Calculated properties

Calculations on Fe1 I4 K1 in I222, No. 23 with r2SCAN+rVV10 yield a maximum local magnetic moment of 3.71 Bohr magnetons, a μ_0M_s of 0.00 T and an E(lowest non-FM order) − E(FM) of -1 meV per magnetic atom.
With DFT (r2SCAN), we obtain for Ge1 In2 Li2 Se6 in Cc, No. 9 an optical dielectric constant calculated with r2SCAN of 5.87.
Calculations on Fe1 N2 Ti1 in R$\bar{3}$m, No. 166 (no spin) with r2SCAN+rVV10 yield a mass per unit volume of 6.44 g/cm³, an E$_{coh}$ of 5.84 eV atom⁻¹ and an electronic density of states at the Fermi level N(E$_{F}$) of 0.046 per eV per atom.
Calculations on As3 Cd4 K1 in P4/mmm, No. 123 with hybrid DFT (HSE06) yield a calculated band gap E$_{g}$ of 0.48 eV.
With DFT (r2SCAN), we obtain for Be6 Co1 Ni1 in P4/mmm, No. 123 a magnetic moment of 0.00 μ_B/atom.
Calculations on Bi1 Cs2 I6 Na1 in Fm$\bar{3}$m, No. 225 with r2SCAN+rVV10 yield a mass per unit volume of 4.60 g/cm³, an energy above the lowest-energy combination of other phases of 31 meV atom⁻¹ and an E$_{coh}$ of 2.61 eV atom⁻¹.
Calculations on F7 Gd2 Rb1 in Aem2, No. 39 with DFT-PBE yield a mass per unit volume of 5.86 g/cm³, an energy above the lowest-energy combination of other phases of 89 meV atom⁻¹ and an E$_{coh}$ of 5.36 eV atom⁻¹.
With r2SCAN+rVV10, we obtain for Ag1 Ge1 In1 S4 in I$\bar{4}$, No. 82 a magnetic moment of 0.00 μ_B/atom.
Calculations on Ge1 Ru2 Zr1 in Fm$\bar{3}$m, No. 225 with hybrid DFT (HSE06) yield a calculated minimum direct band gap of 0.70 eV.
With DFT (r2SCAN), we obtain for Ti7C2O3N2 in R-3m a shear modulus μ of 147 GPa and a modulus of elasticity in tension of 368 GPa.
Calculations on B1 Si2 Ti6 in P$\bar{6}$2m, No. 189 with DFT (r2SCAN) yield a magnetic moment of 0.00 μ_B/atom.
With r2SCAN+U, we obtain for Rb2FeCl5 in P4/mmm a heat of formation of -1.69 eV atom⁻¹.